Calculated properties

Crystal & Space group & System & Functional & Solution energy of Ni on the N site [eV] & Solution energy of Ni on the N site at saturation [eV] & Relaxation volume of Ni on the N site [Å3] \\
\hline
trigonal Hf6C2N3 & P-31m & dilute Ni impurity & r2SCAN & 0.99 & 2.18 & 11.1 \\